## pristine monoclinic HfO₂(-111), Ti atom (in C9H21O3Ti; bonded to 3 O, and to 2 O of the surface) of the adsorbed product of the step Ti(OiPr)4 → Ti(OiPr)3* + OiPr*, coverage 0.76 per nm²
HSE06 ΔSCF on r2SCAN+rVV10 geometries results
remark: not checked against measurements; the product may have lower forms; less sure, as electrons probably drifted into a level that the hole pulls down; less sure for a transition metal in a compound
core-level Ti 2p3/2 binding-energy shift (relative to Ti bonded to 4 O in gaseous Ti(OiPr)4): 0.60 eV

## GaN (gallium(III) nitride), calcium dopant on a gallium site, charge +1, spin 1, about Cs symmetry, nucleus: N with 3 Ga at 1.96 to 1.98 Å and 1 Ca at 2.26 Å, with the most spin, mean of 2 alike
HSE results
PAW-sphere p spin population of the atom: 0.492 electrons

## hexagonal lanthana, hafnium dopant on a lanthanum site next to a vacant oxygen site, charge 0, spin 1/2, on the O site with 4 La at a mean 2.39 Å, about Cs symmetry, nucleus: La with 7 O at 2.37 to 2.78 Å, 3.86 Å from the atom with the most spin
HSE results
remark: hardly checked against measurements for such a metal; this charge is never the stable one; the orbital term is left out, and may be large; the isotropic part lacks core polarization
isotropic part of the ¹³⁹La hyperfine tensor: -9.50 MHz
anisotropic ¹³⁹La hyperfine coupling constant b (A∥ = a + 2b): 2.24 MHz

## gaseous NiCl2(py), name: dichloro(pyridine)nickel
G0W0@ωB97X-D3(BJ)//ωB97X-D3(BJ) results
remark: not checked against measurements
ionisation energy of occupied level 1, counted from the highest, degenerate levels grouped: 10.0 eV
ionisation energy of occupied level 2, counted from the highest, degenerate levels grouped: 10.3 eV
ionisation energy of occupied level 3, counted from the highest, degenerate levels grouped: 10.4 eV
ionisation energy of occupied level 4, counted from the highest, degenerate levels grouped: 10.6 eV
ionisation energy of occupied level 5, counted from the highest, degenerate levels grouped: 10.7 eV
ionisation energy of occupied level 6, counted from the highest, degenerate levels grouped: 10.7 eV

## gaseous Ge(OH)(OiPr), name: hydroxo(isopropoxo)germanium
binary-encounter-Bethe (BEB) theory on G0W0 levels//ωB97X-D3(BJ) results
remark: not checked against measurements
kiz (Maxwellian, Te = 2 eV): 3e-16 m³/s
kiz (Maxwellian, Te = 3 eV): 2.7e-15 m³/s
kiz (Maxwellian, Te = 5 eV): 1.9e-14 m³/s
kiz (Maxwellian, Te = 10 eV): 1e-13 m³/s

## substitutional Si on an Ga site near the amorphous Al₂O₃/amorphous InGaZnO₄ interface, 0.3 Å into the amorphous InGaZnO4 from interface 2, at a site bonded to 5 O
TASK results
remark: one site in one model; the glass itself may hold the carrier; involves a charge at which the stack's own anions bond to each other; not converged with the cell's size; an unsure charge correction; the same calculation in HSE06 missed its lab check
defect level (+3/+1) above EV of a-InGaZnO₄: 0.02 eV

## the gas-phase ion-pair formation e⁻ + Ti(OMe)3(OSiMe3) → Ti(OMe)2(OSiMe3)⁺ + OCH3⁻ + e⁻
B2GP-PLYP-D3(BJ)//ωB97X-D3(BJ) results
remark: not checked against measurements
thermochemical threshold at 0 K: 9.09 eV

## cubic boron nitride, chromium dopant on a boron site, charge 0, spin 3/2, about C2v symmetry, nucleus: Cr with 4 N at 1.81 to 1.82 Å, part of the defect and with the most spin
r2SCAN on HSE06 geometries results
∫(ρ↑ − ρ↓) dV over the atom's Voronoi cell: 2.574 electrons

## layered hexagonal Zn₀.₆₇Mg₀.₃₃O with its layers held flat and Se on 4.17% of the anion sites, stress-free, one quasi-random Zn32Mg16O46Se2 cell
GGA-PBEsol results
remark: the same calculation in HSE06 missed its lab check
theoretical Eg (counting any defect levels): 1.07 eV

## N2H4 adsorbed on Ru(10-15) precovered with 1.8 acac per nm², 1.69 nm² cell, acac: acetylacetonate
optB88-vdW//rev-vdW-DF2 results
remark: the same calculation in rev-vdW-DF2 missed its lab check on clean surfaces
adsorption energy (negative values indicate binding): -2.45 eV

## amorphous In-Zn oxide (In:Zn = 5:1), O atom (bonded to 4 In; 3.90 Å from the defect) at interstitial H (charge +1; as a hydroxyl; nearest metals In at 2.7 Å, Zn at 2.7 Å, In at 2.8 Å, In at 2.9 Å and In at 3.2 Å)
r²SCAN results
remark: not checked against measurements; a learned potential made the glass; includes a lasting rearrangement of the glass; without the cell's charged background, about 0.2 eV higher per unit of positive charge; with the core hole its sign may differ
initial-state ΔBE(O 1s) vs. the O mean in the defect-free film: 0.46 eV
initial-state O 1s core-level binding energy shift relative to the same atom in the defect-free structure: 0.40 eV

## tetragonal BTO, aluminum dopant on a barium site
HSE results
remark: the perfect host is probably unstable at 0 K; the host's gap is unsure; this method missed its lab check
donor ionization energy (+1/0): 0.00 eV